At the DFT-r2SCAN level, LiHf7Si7Te7 (P2/c) shows an enthalpy of formation of -0.80 eV per atom. At the DFT-r2SCAN level, ScHfSb (P4/nmm) shows an enthalpy of formation of -0.76 eV per atom. At the r²SCAN+U level, Rb2SrPbF6 (P21/c) shows an enthalpy of formation of -3.18 eV per atom. According to DFT-r2SCAN, La2PrInSbAs2 (P4/nmm) has an enthalpy of formation of -1.44 eV per atom. At the DFT-r2SCAN level, Co8Ge3As5 (Pm) shows an enthalpy of formation of -0.18 eV per atom. At the DFT-HSE06 level, Co4B6O13 (I-43m) shows an enthalpy of formation of -2.24 eV per atom. At the r²SCAN+rVV10 level, Mg2SI2 (P-3m1) shows an enthalpy of formation of -1.35 eV per atom. According to DFT-r2SCAN, La3SnN (Pm-3m) has an enthalpy of formation of -1.15 eV per atom. According to DFT-r2SCAN, MnTiO4 (Cmmm) has an enthalpy of formation of -2.65 eV per atom. At the DFT-r2SCAN level, Tc2Ga3Si (P4mm) shows an enthalpy of formation of -0.29 eV per atom. According to r²SCAN+rVV10, CsBe11Hf12VTe12 (Cm) has an enthalpy of formation of -0.59 eV per atom. According to DFT-r2SCAN, ordered BeGe0.5Si0.5N2 (I-4) has an enthalpy of formation of -1.07 eV per atom. At the DFT-r2SCAN level, YSnI5 (C2/m) shows an enthalpy of formation of -1.17 eV per atom. At the r²SCAN+rVV10 level, La (Fm-3m) shows an enthalpy of formation of 0.07 eV per atom. At the r²SCAN+rVV10 level, CaMgCdTe3 (Cc) shows an enthalpy of formation of -1.04 eV per atom. According to DFT-HSE06, Ag2S (silver sulfide) (P2_12_12_1) has an enthalpy of formation of -0.11 eV per atom. When Ag2S (P21/c) is measured, the formation enthalpy is -7.6 kcal/mol (298 K). According to DFT-PBEsol, LaPd3Si (P4mm) has an enthalpy of formation of -0.90 eV per atom. According to r²SCAN+rVV10, ordered Sc0.8In0.2N (R-3m) has an enthalpy of formation of -1.79 eV per atom. At the DFT-r2SCAN level, MnPd6Bi (R-3m) shows an enthalpy of formation of -0.30 eV per atom. At the HSE06+D3 level, MgZn3(SeH)Se3Cl (P2_1/m) shows an enthalpy of formation of -0.93 eV per atom. According to r²SCAN+rVV10, RbTi6Cl7 (P3) has an enthalpy of formation of -1.53 eV per atom. According to DFT-r2SCAN, AgTi12B6O6N6 (P-62m) has an enthalpy of formation of -1.94 eV per atom. At the DFT-r2SCAN level, Mn8Pt7Be (I4/mmm) shows an enthalpy of formation of -0.64 eV per atom. According to DFT-PBEsol, ScCoAl (Pnma) has an enthalpy of formation of -0.52 eV per atom.